{"compound": "C20H22N8Pd", "space_group": "P-1, #2", "method": "r²SCAN+rVV10", "m_e* [mₑ]": 3.30}
{"compound": "O4Rb3Rh2", "space_group": "Cmcm, #63", "method": "DFT-r2SCAN", "m_e* [mₑ]": 9.90}